Calculated properties

At the DFT-HSE06 level, AlSb in F-43m (+1.5% shear strain between [110] and [001]) shows a ⟨dNN⟩ of 2.664 angstrom, a shortest Al–neighbor distance in the first coordination shell of 2.664 angstrom and a d_max from Al to its first coordination shell of 2.679 angstrom.
According to DFT-r2SCAN, TaIr3 in P63/mmc (on the lattice of TaNi3) has a ⟨dNN⟩ of 2.526 angstrom and an average distance from the Ir site to its 12 nearest neighbors of 2.567 angstrom.
At the DFT-r2SCAN level, AlBNP in Pmc2₁, no. 26 (+3% biaxial strain in (100), no Poisson relaxation) shows a ⟨dNN⟩ of 1.805 angstrom, a shortest Al–neighbor distance in the first coordination shell of 1.932 angstrom and a d_max from Al to its first coordination shell of 1.932 angstrom.
At the DFT-r2SCAN level, ordered In₁.₅Al₀.₅Se₃ in R3, no. 146 (+1.5% biaxial strain in (0001), no Poisson relaxation) shows a ⟨dNN⟩ of 2.643 angstrom, a shortest Al–neighbor distance in the first coordination shell of 2.587 angstrom and a d_max from Al to its first coordination shell of 2.642 angstrom.
According to DFT-r2SCAN, YCuPdIn in F4̄3m, no. 216 (fixed YPtPdIn cell) has a ⟨dNN⟩ of 2.924 angstrom and an average distance from the Cu site to its 8 nearest neighbors of 2.924 angstrom.
At the DFT-r2SCAN level, NiAs-type PtSn in P63/mmc (+1.6% biaxial strain in the (11-20) plane, other dimensions held) shows a ⟨dNN⟩ of 2.779 angstrom, a shortest Sn–neighbor distance in the first coordination shell of 2.779 angstrom and a d_max from Sn to its first coordination shell of 2.782 angstrom.
According to DFT-r2SCAN, NbWV₂Si₄ in Pmm2, no. 25 (fixed NbWTi₂Si₄ cell) has a ⟨dNN⟩ of 2.588 angstrom and an average distance from the V site to its 12 nearest neighbors of 2.763 angstrom.
At the DFT-r2SCAN level, A15 V₃Ga in Pm3̄n, no. 223 ([110]–[001] shear strain: +3.6%) shows a ⟨dNN⟩ of 2.446 angstrom, a shortest V–neighbor distance in the first coordination shell of 2.374 angstrom and a d_max from V to its first coordination shell of 3.017 angstrom.
According to DFT-HSE06, KLuO₂ in P6₃/mmc, no. 194 ([11̄00]–[112̄0] shear strain: +6.75%) has a ⟨dNN⟩ of 2.353 angstrom, a shortest Lu–neighbor distance in the first coordination shell of 2.226 angstrom and a d_max from Lu to its first coordination shell of 2.301 angstrom.
At the DFT-r2SCAN level, ordered Cd₀.₇₅Zn₀.₂₅O in Pm, no. 6 ([001]–[010] shear strain: +3.6%) shows a ⟨dNN⟩ of 2.077 angstrom, a shortest O–neighbor distance in the first coordination shell of 1.958 angstrom and a d_max from O to its first coordination shell of 2.231 angstrom.
According to DFT-r2SCAN, Mg₂BeHgZn₂Te₆ in C2, no. 5 ([100]–[010] shear strain: +6.75%) has a ⟨dNN⟩ of 2.609 angstrom, a shortest Te–neighbor distance in the first coordination shell of 2.451 angstrom and a d_max from Te to its first coordination shell of 2.856 angstrom.
According to r2SCAN+D3(BJ), Sn2ZrSe6 in R-3 (-3.6% biaxial strain in the (0001) plane, other dimensions held) has a ⟨dNN⟩ of 2.678 angstrom, a shortest Se–neighbor distance in the first coordination shell of 2.677 angstrom and a d_max from Se to its first coordination shell of 2.686 angstrom.
According to DFT-PBEsol, W2NbRu2Cu in P4mm (on the lattice of Ta2NbRu2Cu) has a ⟨dNN⟩ of 2.642 angstrom and an average distance from the W site to the atoms in its nearest-neighbour shell of 2.808 angstrom.
At the DFT-r2SCAN level, Ca₄HgO₅ in I4/m, no. 87 (fixed Cd₄HgO₅ cell) shows a ⟨dNN⟩ of 2.323 angstrom and an average distance from the Ca site to its 6 nearest neighbors of 2.356 angstrom.
According to DFT-r2SCAN, Lu₃InS in Pm3̄m, no. 221 (fixed Sc₃InS cell) has a ⟨dNN⟩ of 2.601 angstrom and an average distance from the Lu site to its 2 nearest neighbors of 2.402 angstrom.
At the DFT-r2SCAN level, Y2In2AlN5 in R-3m (+1.5% shear strain between [0001] and [11-20]) shows a ⟨dNN⟩ of 2.287 angstrom, a shortest Al–neighbor distance in the first coordination shell of 2.192 angstrom and a d_max from Al to its first coordination shell of 2.230 angstrom.
According to DFT-PBEsol, Ir4Ga3Ge in P4/mmm (on the lattice of Co4Ga3Ge) has a ⟨dNN⟩ of 2.466 angstrom and an average distance from the Ir site to the atoms in its nearest-neighbour shell of 2.574 angstrom.
At the DFT-r2SCAN level, AlB2-type CrB₂ ([11̄00]–[112̄0] shear strain: +0.75%) shows a ⟨dNN⟩ of 1.910 angstrom, a shortest Cr–neighbor distance in the first coordination shell of 2.297 angstrom and a d_max from Cr to its first coordination shell of 2.306 angstrom.
At the DFT-r2SCAN level, Ga3PAsSb in Cm (on the lattice of Al3PAsSb) shows a ⟨dNN⟩ of 2.438 angstrom and an average distance from the Ga site to its 4 nearest neighbors of 2.502 angstrom.
At the DFT-r2SCAN level, MoNi in P4/mmm, no. 123 (fixed MoIr cell) shows a ⟨dNN⟩ of 2.753 angstrom and an average distance from the Ni site to its 12 nearest neighbors of 2.753 angstrom.
At the DFT-r2SCAN level, ZrVW₂N₂ in Amm2, no. 38 (fixed ZrTiW₂N₂ cell) shows a ⟨dNN⟩ of 2.038 angstrom and an average distance from the V site to its 3 nearest neighbors of 2.021 angstrom.
At the DFT-r2SCAN level, MgC2 in P6/mmm (on the lattice of MgB2) shows a ⟨dNN⟩ of 2.011 angstrom and an average distance from the C site to its 3 nearest neighbors of 1.769 angstrom.
According to DFT-HSE06, Rb₂ZrCl₂I₄ in C2/m, no. 12 (+1.5% biaxial strain in (001), no Poisson relaxation) has a ⟨dNN⟩ of 2.889 angstrom, a shortest Zr–neighbor distance in the first coordination shell of 2.437 angstrom and a d_max from Zr to its first coordination shell of 2.437 angstrom.
At the DFT-PBEsol level, Ge2Sn in P4/nmm (on the lattice of Ni2Sn) shows a ⟨dNN⟩ of 2.436 angstrom and an average distance from the Ge site to the atoms in its nearest-neighbour shell of 2.592 angstrom.